Compound; Symmetry; System; Theory; Electron affinity χ [eV]
Mg1 Te1; P4_2/mnm, No. 136; (100) face, 7.8 Å thick film; DFT (PBEsol); 3.19
Cd1 Hg4 S2 Se3; Imm2, No. 44; (100) face, 4.3 Å thick film; hybrid DFT (HSE06); 3.97
In3BiSe; P21/m; (010) surface, 8.9 Å film; HISS+SOC; 4.03
F6 In2 Ti1; C2/m, No. 12; (010) face, 11.3 Å thick film; hybrid DFT (HSE06); 4.21